compound  symmetry  system  method  remark  energy of formation [eV]
Ca2LaCu4Ga2  C2/m  neutral Ga vacancy, 27-atom cell, from the pure elements  r2SCAN+rVV10  -  2.35
Sr-Mg-Sn compound Sr2Mg6Sn3  #157  Mg_Sn^{0}, 33-atom host supercell, chemical potentials taken from the elemental phases  r²SCAN  -  1.93
Zr2Ru3PdSi3 (zirconium ruthenium palladium silicide)  #38  V_Zr^{0}, 36-atom host supercell, chemical potentials taken from the elemental phases  r2SCAN+SOC  doubtful: it includes the strain energy of another functional's geometry  3.29
Zr-Pt-In compound ZrPtIn  #216  V_Pt^{0}, 24-atom host supercell, chemical potentials taken from the elemental phases  GGA-PBEsol  -  3.02
LaZrTe3 (lanthanum zirconium telluride)  #12  V_Te^{0} (3-fold site), 30-atom host supercell, chemical potentials taken from the elemental phases  GGA-PBEsol  -  3.43
AcBr2I  #63  Br_i^{0}, 24-atom host supercell, chemical potentials taken from the elemental phases  SCAN  doubtful: it includes the strain energy of another functional's geometry  1.69
Y6Ge3Se2Te  #12  V_Y^{0} (next to 3 Ge, 2 Se and 1 Te), 36-atom host supercell, chemical potentials taken from the elemental phases  HSE06  doubtful: it includes the strain energy of another functional's geometry  5.12
HgZn3S4 (mercury zinc sulfide)  #160  Hg_Zn^{0} (site 2 of 6), 48-atom host supercell, chemical potentials taken from the elemental phases  r²SCAN  -  1.59
Ba3Zn4Ge2 (barium zinc germanide)  #12  V_Ba^{0} (site 2 of 2), 27-atom host supercell, chemical potentials taken from the elemental phases  HSE06  doubtful: it includes the strain energy of another functional's geometry  2.56
Ca2Pt4NiGe3 (calcium platinum nickel germanide)  #115  H_i^{0}, 30-atom host supercell, chemical potentials taken from the elemental phases  r²SCAN  -  -0.05
K2ScRuO6 (potassium scandium ruthenium oxide)  #225  Sc_K^{0}, 40-atom host supercell, chemical potentials taken from the elemental phases  r²SCAN  -  -4.92
HfZrCN  P4mm  neutral N vacancy (next to 2 Hf and 4 Zr), 48-atom cell, from the pure elements  vdW-DF3-opt1  doubtful: it includes the strain energy of another functional's geometry  3.88
TlIO3  R3m  neutral I-on-Tl antisite, 45-atom cell, from the pure elements  r2SCAN+rVV10  -  3.26
RbMg4Sb3 (rubidium magnesium antimonide)  #166  V_Rb^{0}, 32-atom host supercell, chemical potentials taken from the elemental phases  GGA-PBEsol  -  2.42
Nb-Ir-Ni compound NbIrNi4  #216  Ni_Ir^{0}, 24-atom host supercell, chemical potentials taken from the elemental phases  LDA  doubtful: it includes the strain energy of another functional's geometry  0.79
Ta2NbWS8 (tantalum niobium tungsten sulfide)  #187  Nb_Ta^{0}, 36-atom host supercell, chemical potentials taken from the elemental phases  r2SCAN+D3(BJ)  -  0.00
Sn3GeSi12  #8  V_Sn^{0} (next to 3 Si and 1 Sn), 32-atom host supercell, chemical potentials taken from the elemental phases  LDA  doubtful: it includes the strain energy of another functional's geometry  0.82
Ga7P3AsSb3  Cm  neutral Ga vacancy (site 7 of 7), 42-atom cell, from the pure elements  r2SCAN+D3(BJ)  -  2.61
Mg-La-Ga-Al compound MgLaGa2Al  #119  V_Mg^{0}, 25-atom host supercell, chemical potentials taken from the elemental phases  PET-OMAD-S (machine-learned potential)  -  0.68
FrNaH2  P4/nmm  neutral H vacancy (4-fold site), 32-atom cell, from the pure elements  GGA-PBEsol  -  0.93
InAlO3 (indium aluminum oxide)  #146  V_In^{0} (3-fold site), 40-atom host supercell, chemical potentials taken from the elemental phases  PET-OMat-S+D3(BJ) (machine-learned potential)  -  7.04
W3MoSe2Te6  P-6m2  neutral Te-on-Se antisite, 36-atom cell, from the pure elements  HSE06  doubtful: it includes the strain energy of another functional's geometry  0.56
Ni-In-Sn compound Ni8InSn2  #71  V_Ni^{0} (11-fold site), 33-atom host supercell, chemical potentials taken from the elemental phases  HSE06  doubtful: it includes the strain energy of another functional's geometry  0.80
In2Ga2PSb3  P3m1  neutral P vacancy, 32-atom cell, from the pure elements  PET-OMat-S (machine-learned potential)  -  2.15
Sc6PTe3Se2  #12  V_Te^{0} (site 1 of 2), 36-atom host supercell, chemical potentials taken from the elemental phases  SOGGA  doubtful: it includes the strain energy of another functional's geometry  3.54
HfTiIr2Co2Zn2  #115  Zn_Hf^{0}, 32-atom host supercell, chemical potentials taken from the elemental phases  r²SCAN  -  1.95
Zr-Ga-Al compound ZrGaAl2  #139  Al_Zr^{0}, 36-atom host supercell, chemical potentials taken from the elemental phases  PBEsol+SOC  -  2.87
Cd5S2Se3  #119  V_Cd^{0} (next to 4 Se), 30-atom host supercell, chemical potentials taken from the elemental phases  r²SCAN  -  4.03
Zr10NiSnSb4 (zirconium nickel tin antimonide)  #5  Ni_Zr^{0} (6-fold site), 32-atom host supercell, chemical potentials taken from the elemental phases  HSE06  doubtful: it includes the strain energy of another functional's geometry  1.46
CrIr5  Amm2  neutral Cr-on-Ir antisite (site 1 of 5), 36-atom cell, Cr-rich  HSE06  doubtful: it includes the strain energy of another functional's geometry  0.64
In3GaAl3P7 (indium gallium aluminum phosphide)  #44  In_Al^{0} (site 1 of 3), 28-atom host supercell, chemical potentials taken from the elemental phases  HSE06  doubtful: it includes the strain energy of another functional's geometry  0.79
Cu2Cr3SbS8  #166  S_i^{0}, 28-atom host supercell, chemical potentials taken from the elemental phases  GAM  doubtful: it includes the strain energy of another functional's geometry  2.79